Benchmark for SbTe (P-3m1)

Lattice constant c
- calculated, r²SCAN+D3(BJ): 24.11 Å
- calculated, r²SCAN+rVV10: 24.24 Å
- calculated, PBEsol: 23.32 Å
- calculated, PBE+D3(BJ): 23.34 Å
- calculated, rev-vdW-DF2: 23.76 Å
- calculated, rVV10: 24.17 Å
- expt.: 23.9 Å (BiSe type)

Lattice constant a
- calculated, PBEsol: 4.296 Å
- calculated, rev-vdW-DF2: 4.34 Å
- calculated, r²SCAN+D3(BJ): 4.297 Å
- calculated, r²SCAN+rVV10: 4.305 Å
- calculated, rVV10: 4.407 Å
- calculated, PBE+D3(BJ): 4.295 Å
- expt.: 4.26 Å (BiSe type)